DFT results

Task: estimate the HSE06 result for RbLuHf2O6 (Pmc21).
Answer: computed minimum direct band gap 6.01 eV

Q: What does r²SCAN give for Ba<sub>2</sub>AgO<sub>3</sub> (Immm, #71)?
A: The computed minimum direct band gap is 0.27 eV.